Within ωB97M-V/SMD//B3LYP-D4, the aqueous cleavage of the Si-O bond of Si(OSiH3)3-OSiH3 (a cluster model of SiO2) by HF with HCl (3 further explicit waters, etchant at 1 mol/L, its parts already together, associative path) (remark: this method missed its lab check) is found to have a Gibbs energy barrier at 25 °C (largest rise from the reactants or any minimum reached first) of 67.4 kJ/mol and a log10 of the Eyring rate per bond in s⁻¹ (25 °C, 1 mol/L of preassociated etchant) of 1.0.
the aqueous cleavage of the Si-H bond of Si(SiH3)3-H (a cluster model of silicon) by OH⁻ (6 further explicit waters, etchant at 1 mol/L, an alternative to the lowest path found, associative path) was studied in PBE0-D3(BJ)/SMD//B3LYP-D4 (remark: this method missed its lab check), where its Gibbs energy barrier at 25 °C (largest rise from the reactants or any minimum reached first) equals 80.0 kJ/mol.
Within PBE0-D3(BJ)/SMD//B3LYP-D4, the cleavage of the Si–Si bond in the Si cluster model SiH2(SiH3)-SiH3 by aqueous HF2⁻ (6 extra explicit H2O, [etchant] = 1 M, associative pathway) (remark: this method missed its lab check; rough, as its top isn't a saddle) is found to have a Gibbs energy barrier at 25 °C (largest rise from the reactants or any minimum reached first) of 118.3 kJ/mol and a log10 of the Eyring rate per bond in s⁻¹ (25 °C, 1 mol/L of etchant) of -7.9.
germanium–germanium bond cleavage of GeH(GeH3)2–GeH3 by acid hydrolysis with H3O⁺ in water, modelling germanium (3 additional explicit water molecules, 1 M etchant, dissociative pathway) was studied in r²SCAN-D4/SMD//B3LYP-D4 (remark: this method missed its lab check; ωB97M-V's barriers for Ge and SiGe are far above those from measured etch rates), where its Gibbs energy barrier at 25 °C (largest rise from the reactants or any minimum reached first) equals 182.2 kJ/mol and its log10 of the Eyring rate per bond in s⁻¹ (25 °C, 1 mol/L of etchant) equals -19.1.
Within PBE0-D3(BJ)/SMD//B3LYP-D4, aqueous hydrolysis of the silicon–nitrogen bond by H2O in silicon nitride modeled as the Si(NH2)3-NH2 cluster (no further explicit waters, etchant at 1 mol/L, an alternative to the lowest path found, associative path) (remark: this method missed its lab check; ωB97M-V's Si-N barriers are far below those from measured etch rates) is found to have a Gibbs energy barrier at 25 °C (largest rise from the reactants or any minimum reached first) of 97.7 kJ/mol.
aqueous acid attack by H3O⁺ on cluster-modeled InP (InCl2(H2O)-PH2) with hydrolytic In-P bond rupture (microsolvated by 3 additional H2O, c(etchant) = 1 mol/L, bond hydrolysis) was studied in r²SCAN-D4/SMD//B3LYP-D4 (remark: this method missed its lab check; the metal has fewer neighbors than in many solids, so may react far more easily than its film; the metal may hold too few waters; ωB97M-V's barriers on metals are below measured ones), where its Gibbs energy barrier at 25 °C (largest rise from the reactants or any minimum reached first) equals 51.9 kJ/mol and its log10 of the Eyring rate per bond in s⁻¹ (25 °C, 1 mol/L of etchant) equals 3.7.
neutral Si–Ge bond hydrolysis in Si(GeH3)(OH)2–GeH3 (SiGe cluster model) in water (no further explicit waters, etchant at 1 mol/L, an alternative to the lowest path found, direct path with no adduct) was studied in DLPNO-CCSD(T)/CBS//B3LYP-D4 plus ωB97M-V/SMD solvation (remark: this method missed its lab check; ωB97M-V's barriers for Ge and SiGe are far above those from measured etch rates), where its Gibbs energy barrier at 25 °C (largest rise from the reactants or any minimum reached first) equals 135.5 kJ/mol.
Within ωB97M-V/C-PCM//B3LYP-D4, the aqueous cleavage of the Si-H bond of Si(OH)3-H by OH⁻ with N(CH3)4⁺ (3 further explicit waters, etchant at 1 mol/L, its parts already together, associative path) (remark: this method missed its lab check; B3LYP-D4 and ωB97M-V disagree, so the saddle may be misplaced) is found to have a Gibbs energy barrier at 25 °C (largest rise from the reactants or any minimum reached first) of 51.7 kJ/mol and a log10 of the Eyring rate per bond in s⁻¹ (25 °C, 1 mol/L of preassociated etchant) of 3.7.
aqueous Si-N scission of Si(NH2)2(OH)-NH2 (SiN cluster model) by 2 HF (reactants plus 3 explicit H2O, preformed etchant complex conc. 1 M, associative mechanism, alt. to lowest path found) was studied in r²SCAN-D4/SMD//B3LYP-D4 (remark: this method missed its lab check; ωB97M-V's Si-N barriers are far below those from measured etch rates), where its Gibbs energy barrier at 25 °C (largest rise from the reactants or any minimum reached first) equals 50.4 kJ/mol.
the cleavage of the Zr–O bond of the zirconium silicate cluster model Zr(OSiH3)2(OH)-OSiH3 by HF2⁻ in water (3 extra explicit H2O, [etchant] = 1 M, incoming ligand coordinates to the metal first) was studied in ωB97M-V/C-PCM//B3LYP-D4 (remark: this method missed its lab check; another path, with a much lower barrier, may be taken instead; the metal has fewer neighbors than in many solids, so may react far more easily than its film; the metal may hold too few waters; ωB97M-V's barriers on metals are below measured ones; forms with a further bridge, which can be much lower, were left out), where its Gibbs energy barrier at 25 °C (largest rise from the reactants or any minimum reached first) equals 70.1 kJ/mol and its log10 of the Eyring rate per bond in s⁻¹ (25 °C, 1 mol/L of etchant) equals 0.5.
HF-induced Si–H bond breaking in the silicon model cluster SiH(SiH3)2–H in water (4 extra explicit H2O, [etchant] = 1 M, associative pathway) was studied in ωB97M-V/C-PCM//B3LYP-D4 (remark: this method missed its lab check), where its Gibbs energy barrier at 25 °C (largest rise from the reactants or any minimum reached first) equals 96.3 kJ/mol and its log10 of the Eyring rate per bond in s⁻¹ (25 °C, 1 mol/L of etchant) equals -4.1.
Within PBE0-D3(BJ)/SMD//B3LYP-D4, the aqueous cleavage of the Si-O bond of Si(OH)3-OAl(OH)3⁻ (a cluster model of a silicate of Al) by HF with H3O⁺ (3 more waters included explicitly, 1 mol dm⁻³ etchant with its components already associated, proceeds associatively) (remark: this method missed its lab check; the metal has fewer neighbors than in many solids, so may react far more easily than its film; the metal may hold too few waters; forms with a further bridge, which can be much lower, were left out) is found to have a Gibbs energy barrier at 25 °C (largest rise from the reactants or any minimum reached first) of 47.8 kJ/mol and a log10 of the Eyring rate per bond in s⁻¹ (25 °C, 1 mol/L of preassociated etchant) of 4.4.